Simulation summary

- wurtzite gallium nitride in P6_3mc, Pt_Ga defect, spin-1/2 center with charge +2, near-Cs symmetry: PBEsol on HSE06 geometries total spin population on the Ga atoms 0.06 electrons, total spin population on the N atoms 0.57 electrons, total spin population on the Pt atoms 0.38 electrons
- vitreous Na2Si2O5, one H2 molecule, at one cell's bottleneck, in a ring of 3 Na, 3 Si and 6 O atoms, centred 0.63 Å from the nearest atom of the undisturbed glass, closest contact H to O 1.94 Å: rev-vdW-DF2 on r2SCAN+rVV10 geometries (remark: not checked against measurements; a learned potential made the glass; bonds of the glass change; the top is approximate, as no saddle converged) permeation energy barrier ΔE_perm (top of the easiest pathway through the glass, with the free gas as zero) 0.89 eV, diffusion energy barrier ΔE_diff (top of the easiest pathway through the glass, with the lowest-energy site as zero) 0.97 eV
- aluminum arsenide in F-43m, Al vacancy at the Al-core 90° Shockley partial, Burgers vector 1/6⟨112⟩, line along ⟨110⟩, glide plane (111), core structure: glide set, with the double-period reconstruction, one defect per 16.1 Å of line: r²SCAN (remark: this method missed its lab check in Si; includes the potential of a charged line, which depends on the cell) defect–dislocation binding energy at EF = EV + 0.78 eV, positive for attraction 3.58 eV, defect–dislocation binding energy at EF = EV + 1.29 eV, positive for attraction 2.02 eV
- w-aluminum nitride, Cr_Al defect, spin magnetic moments of 2 and 3 μB in charge states +1 and 0, respectively: HISS total mass-weighted distortion ΔQ (+1/0) 1.09 amu^½ Å, maximum displacement of any atom between the q = +1 and q = 0 geometries 0.15 angstrom
- amorphous SiO2 surface with 1.4 free OH/nm², etch step (*O)3Si(OH) + HF(g) + NH3(g) → (*O)2SiF(OH) + *OH + NH3(g) (HF breaking the Si-O back bond, with NH3 as the proton's relay), at the silicon atom originally bound to oxygen at 1.62, 1.64, 1.64 and 1.66 Å, with the 1.66 Å bond being cleaved, 1.45 nm² slab model: r2SCAN+rVV10 (remark: one patch of a glass that a learned potential made; one site of one small amorphous model; the surface is metastable, as it has a lower form) change in perpendicular dipole moment per cell from the starting surface to the end of the step (positive towards the vacuum, any evolved gas removed) 0.28 e Å
- indium aluminum arsenide (InAl3As4) in P-43m, Pt_i defect, ordered alloy, under the most favorable growth conditions for the defect, Δμ_Pt = -1.24 eV relative to the elemental phase: r2SCAN with HSE06 band edges (remark: a lower state may be missing; the defect may not keep this charge in a larger cell; an unsure finite-size correction; not checked against measurements) formation energy at the VBM for charge state +3 2.85 eV
- zinc-blende gallium phosphide in F-43m, Ba_Ga defect: DD-RSH-CAM (remark: this method missed its lab check) acceptor ionization energy (0/-) 1.15 eV, transition level ε(0/-) measured down from the CBM 1.17 eV
- amorphous In-Zn oxide (In:Zn = 1:2), O atom (neighbours Zn at 1.92 Å (which has 4 O), Zn at 1.93 Å (4 O), In at 2.25 Å (5 O), In at 2.58 Å (6 O)), defect-free, quenched sample 4, 1 eV broadening, energy scale calibrated to ZnO's measured peak: LAK with a full core hole on r2SCAN geometries (remark: not checked against measurements; a learned potential made the glass) O K-edge XAS peak cross-section (1st of 3 peaks) 0.83 Mb, cross section at the 2nd of 3 maxima in the O K-edge NEXAFS 0.50 Mb, O K-edge XANES intensity at the top of peak 3 of 3 (as a cross section) 0.48 Mb
- clean aluminum (111) surface, ordered monolayer of the phosphonic acid C11H25O4P (R-PO(OH)2 → RPO3H* + ½ H2, R = 11-hydroxyundecyl), surface density 4.84 molecules per nm², 1 in each cell: optB88-vdW on rev-vdW-DF2 geometries (remark: this kind of calculation missed its lab check; such changes were mostly too negative; noisy by about 0.05 eV; a thicker slab binds a little more weakly; its size may be too small, as electrons can leak through the layer) Φ_coated − Φ_uncoated -2.49 eV
- elementary step AlH(CH3)2* → AlH(CH3)* + CH3* on NiAl(110) (Al/Ni termination) precovered with 3.7 Cp per nm², slab area 1.64 × 10⁻¹⁴ cm² per cell: harmonic transition-state theory on optB88-vdW//rev-vdW-DF2 (remark: the same calculation in rev-vdW-DF2 missed its lab check on clean surfaces' barriers; the barrier may be far too high, as the path may not begin at the reactant's lowest pose; any barrier to entering the layer is left out) decadic logarithm of the reactive sticking coefficient at 300 °C in the absence of blocking by the layer -2.0
- elementary step CH3CH2I* → C2H5* + I* on C6H6-covered Mo(110) with 1.7 preadsorbed C6H6 per nm², slab area 1.75 × 10⁻¹⁴ cm² per cell: r2SCAN+rVV10//rev-vdW-DF2 (remark: the same calculation in rev-vdW-DF2 missed its lab check on clean surfaces' barriers; further bonds break past the saddle; the top lies below the separated reactants or products) energy barrier for the surface reaction from the adsorbed initial state -0.02 eV, reverse barrier referenced to the products adsorbed separately 2.28 eV
- gas-phase dissociative electron attachment e⁻ + TeMe(NEt2) → Te(NEt2)⁻ + CH3: CCSD(T)//ωB97X-D3(BJ) (remark: not checked against measurements) thermodynamic threshold energy at 0 K 0.34 eV
- silicon in Fd-3m, periodically ordered alloy containing 1 As_Si per 32 Si lattice sites, modeled as electrically neutral Si31As in a I-43m cell: r²SCAN (remark: good to about 1 Å³) (V_alloy − V_host) per As atom 0.0 Å^3
- tantalum nitride in Fm-3m, suspended 0.65 nm diameter [111]-oriented nanowire, 24 atoms/cell, cell formula Ta12N12: PBEsol on rescaled r2SCAN geometries (remark: not checked against measurements; partly reconstructed from the ideal cut) excess energy with respect to bulk at 0 K 0.982 eV/atom, effective surface energy γ_eff at 0 K (excess energy per nominal area) 2.44 J m-2
- the reaction Hf(NH2)I3* → Hf(HI)(NH)I2* on Hf/N-terminated HfN(100): optB88-vdW//rev-vdW-DF2 (remark: this method puts whole depositions too far uphill) ΔE of reaction with adsorbates at infinite separation 2.33 eV
- gaseous SbFCl, name: chlorofluoroantimony: binary-encounter-Bethe (BEB) theory on G0W0 levels//ωB97X-D3(BJ) (remark: not checked against measurements) σ_ion (total, electron impact, 70 eV) 8.73 Å², σ_ion (total, electron impact, 100 eV) 8.43 Å², σ_ion (total, electron impact, 200 eV) 6.64 Å², σ_ion (total, electron impact, 500 eV) 3.89 Å², σ_ion (total, electron impact, 1000 eV) 2.36 Å²
- aqueous ionization of [Pb(C2H4NO2)(H2O)3]⁺ to [Pb(C2H4NO2)(OH)(H2O)] and H⁺ accompanied by H2O loss, ligand, in any protonation state: glycinate: DLPNO-CCSD(T)/CBS//B3LYP-D4 plus ωB97M-V/SMD solvation with no outer waters and a literature proton hydration energy (remark: the same calculation in ωB97M-V/SMD missed its lab check; the method's mean absolute error on like measurements is 4.4 log units) acid dissociation constant (pKa) at 25 °C 7.4
- B1 magnesium oxide, Li_Mg-H_i complex, charge 0, Cs symmetry, local vibrational mode: the highest of 2, mainly a stretch of O-H: HSE06 at r2SCAN's lattice (remark: rough, as the stretch pulls hard on its neighbours) ν_harm 3604 cm⁻¹
- OH/H-terminated Si0.5Ge0.5(100) (OH on Si and H on Ge of each dimer, alternating sides along the row), C atom (in C8H25HfN4; bonded to 3 H and N; C-N 1.44 Å; one of 6 alike) of reacted Hf(NMe2)4 (turned into C8H25HfN4 (with H from the slab, on O)), 0.82 nm⁻² coverage: r2SCAN+rVV10 (remark: one random arrangement of the alloy; other products may be lower) shortest C-H bond distance 1.09 angstrom, length of the longest carbon–hydrogen bond 1.10 angstrom, z − z(top heavy atom of the adsorbate-free surface) 4.2 angstrom
- SiO2 on 4H-SiC(11-20), C atom (bonded to 3 Si at 1.75 to 1.78 Å; 2.9 Å from the defect's centre; 1.0 Å into the 4H-SiC from the interface) at a C vacancy (charge 0; 2.2 Å into the 4H-SiC from the interface) in a stack: HSE06 ΔSCF (remark: atoms' shifts narrowly missed their lab check; one small model of the interface; atoms move off their sites) C 1s XPS chemical shift from the mean binding energy in the defect-free 4H-SiC interior -2.02 eV
- A-lanthanum oxide, F_O-N_O complex, charge -1, spin 1/2, on the O site with 6 La at a mean 2.73 Å and the O site with 4 La at a mean 2.39 Å, about Cs symmetry, nucleus: F with 6 La at 2.73 to 2.87 Å and 5 O at 3.02 to 3.10 Å, part of the defect, 5.04 Å from the atom with the most spin: r2SCAN on HSE06 geometries (remark: this charge is never the stable one; the defect's images may have set the spin's place; in a test radical the isotropic part was over 25% off the all-electron value) a_iso(¹⁹F) 1.82 MHz, anisotropic ¹⁹F hyperfine constant b (A∥ = a + 2b) 3.36 MHz
- ZB indium phosphide, P_In-V_In complex, spin-1/2 center with charge 0, near-Cs symmetry: HSE06 (remark: a lower, rearranged state exists) total spin population on the In atoms 0.04 electrons, total spin population on the P atoms 0.96 electrons
- amorphous In-Ga-Zn-O (In:Ga:Zn = 3:1:2), Ga atom (bonded to 4 O; 3.66 Å from the defect) at an O vacancy holding two H (charge +2; as one H on metal and a hydroxyl; the missing O was bonded to 1 In and 2 Zn; nearest metals Zn at 1.9 Å, Zn at 2.0 Å, In at 2.1 Å, In at 3.3 Å and Ga at 3.4 Å): HSE06 on r2SCAN geometries (remark: such values missed their lab check; a learned potential made the glass) ⁷¹Ga quadrupole coupling constant (C_Q) -10.3 MHz
- a free-standing (001) film of 8 cation layers cut from tetragonal (P42/nmc) Hf0.5Zr0.5O2, indexed on a 3.6 × 3.6 × 5.2 Å cell, Hf and Zr in alternate planes, with 2 × (O replaced by 2 F) on each face per 26 Å² cell: HSE06 on r2SCAN+rVV10 geometries (remark: not checked against measurements; it may have no barrier to the lower form; only metastable; the k-mesh can miss a band edge) ionisation potential referenced to the higher of the two faces' vacuum levels 9.24 eV, lower of the two faces' vacuum levels minus the valence band edge energy 9.20 eV, EEA on the high-vacuum-level side of the film 3.63 eV, electron affinity relative to the lower of the film's two vacuum levels 3.59 eV